compound, functional, smallest bond length between N of the adsorbate and W of the surface [Å], longest nitrogen-hydrogen bond length in the adsorbate [Å]
NH3 on W(110), rev-vdW-DF2, 2.28, 1.03